Computed values

Formula & Space group & Case & Functional & Remark & Result \\
\hline
LiLa$_{4}$Ti$_{3}$O$_{12}$ & P-1, no. 2 & neutral La$_{\mathrm{Ti}}$ (site 2 of 3), 40-atom cell & r²SCAN & doubtful & net spin magnetisation per cell 0.349 μB \\
A15 Nb$_{3}$Sn & Pm-3n, no. 223 & W$_{\mathrm{Sn}}$, 1 in 8 & PBEsol & - & substitution energy E$_{sub}$ 0.31 eV \\
HfTi$_{4}$Mo$_{3}$Si$_{8}$ & Pmm2, no. 25 & Ga$_{\mathrm{Si}}$ (site 2 of 4), 1 in 16 & HSE06 & - & substitution energy E$_{sub}$ 0.15 eV \\
Au & I4/mmm & - & GAM & - & electronic density of states near the Fermi level (within about 0.4 eV) 0.267 states/eV per atom \\